MoSn2 (space group I4/mcm, #140); DFT-PBEsol; compression modulus 131 GPa
AgRhS2 (space group R-3m, #166); SevenNet-l3i5 (machine-learned potential); atomic volume 20 Å^3/atom
YZrZnCd (space group I4/mmm, #139); DFT-PBEsol; DOS near EF (about ±0.4 eV) 0.868 states/eV per atom; Voigt–Reuss–Hill shear modulus 30.65 GPa; Young's modulus (Voigt–Reuss–Hill average) 81.99 GPa; highest Γ-point phonon frequency of the simulation cell 192.6 cm⁻¹; excess enthalpy over a mechanical mixture of P4/mmm YZrZn2 and P4/mmm YZrCd2 27.91 meV per atom; Poisson's ratio (Hill) 0.338
Mn3HgTe4 (space group Pm, #6); DFT-PBEsol (remark: not the ground state); DOS near EF (about ±0.2 eV) 0.304 states/eV per atom; DOS spin polarization near EF -40.64 %; largest on-site spin moment 4.406 μB
TaWIr10 (space group C2/m, #12); DFT-r2SCAN (remark: without LO-TO splitting); ω_max(Γ) 213 cm⁻¹
Ge3Sn2S5Se5 (space group P3m1, #156); r²SCAN+D3(BJ) (remark: doubtful: the gap is so narrow that the bands may be crossed or inverted); calculated smallest valence-to-conduction band gap at the same k-point 0.689 eV
MgLa2Zn (space group P4/mmm); MACE-MPA-0 (machine-learned potential); minimum optical phonon frequency ω_min at the Γ point (imaginary modes negative) 72.62 cm⁻¹
YCrF6 (space group R-3, #148), -3% (0001) biaxial strain; DFT-r2SCAN; calculated band gap Eg 3.5 eV
MoPt2 (space group Immm, #71), +1.6% (100) biaxial strain; DFT-r2SCAN (remark: without LO-TO splitting); ω_max(Γ) 166 cm⁻¹
BaMg2SbBi (space group P3m1, #156), at the lattice parameters of SrMg2SbBi; DFT-HSE06; calculated band gap Eg 1.2 eV
Cd3Hg2S3Se2 (space group R3m, #160); Stillinger-Weber (force field); C44 27.65 GPa; Poisson's ratio (Hill) 0.276; polycrystalline longitudinal elastic wave velocity vl 3.957 km/s; polycrystalline shear wave velocity 2.200 km/s; ΘD (elastic) 245.9 K
Ba4Zn2Sb3P (space group Cm, #8); PBE0-1/3; calculated band gap Eg 1.9 eV
Hf4ZrTiSn2 (space group I4/mmm, #139); DFT-r2SCAN; mass density 10.73 g cm⁻³; mean NN distance 3.097 Å; lattice parameter a 6.222 Å; cell parameter along the c axis 8.721 Å; average distance between Zr and its 12 nearest neighbours 3.102 Å; average distance between Hf and its 12 nearest neighbours 3.102 Å
SnGeTe2 (space group Pm, #6); DFT (LDA); DOS near EF (about ±0.4 eV) 0.155 states/eV per atom
argutite (GeO2); B3LYP; calculated smallest valence-to-conduction band gap at the same k-point 3.650 eV; vs measured: band gap 4.68 eV (rutile)
ScAu4 (space group I4/m), +1.6% uniaxial strain along [110]; DFT-PBEsol (remark: without LO-TO splitting); ω_max(Γ) 223 cm⁻¹
RbIF (space group I4/mmm, #139); PET-MAD-S 1.6 (machine-learned potential); enthalpy of formation -2.0 eV atom⁻¹
HfRu2B2 (space group I4/mmm, #139), 4 GPa; DFT-r2SCAN (remark: without LO-TO splitting); ω_max(Γ) 543 cm⁻¹
Ba2Ag2SeTeCl2 (space group P4mm, #99); DFT-PBEsol; C13 31.07 GPa; C33 50.33 GPa; C44 12.93 GPa; Poisson's ratio (Hill) 0.336; polycrystalline longitudinal elastic wave velocity vl 3.165 km/s; polycrystalline shear wave velocity 1.574 km/s
Au2Ga2Se3Te (space group R3m); r²SCAN+D3(BJ); enthalpy of formation -0.1 eV atom⁻¹
MnCuAl2 (space group P4/mmm, #123); DFT-r2SCAN (remark: without LO-TO splitting); ω_max(Γ) 371 cm⁻¹
GaSeI (space group P21/m, #11); r²SCAN+D3(BJ); minimum optical phonon frequency ω_min at the Γ point (imaginary modes negative) 39.77 cm⁻¹
Ta2Mo3W (space group Cmmm); DFT (LDA) (remark: doubtful: it includes the strain energy of another functional's geometry); excess enthalpy over a mechanical mixture of Cmmm Ta5W and Cmmm Mo5W -144.7 meV per atom
TiTaAlC (space group P-3m1, #164); DFT (LDA); DOS near EF (about ±0.2 eV) 0.280 states/eV per atom